Computed values

* h-BN (#194), B-site C next to a H interstitial (C_{B}–H_{i}), at the measured lattice, charge +1, spin 1/2, about C3v symmetry, nucleus: B with 3 N at 1.44 to 1.46 Å, 4.59 Å from the atom with the most spin, mean of 3 alike: PBEsol on HSE06 geometries (remark: this charge is never the stable one) isotropic ¹¹B hyperfine coupling a -1.30 MHz, axial ¹¹B hyperfine coupling b (A∥ = a + 2b) 0.34 MHz, quadrupole coupling eQVzz/h of ¹¹B 3.43 MHz, net spin on the atom (in its Voronoi cell) 0.001 electrons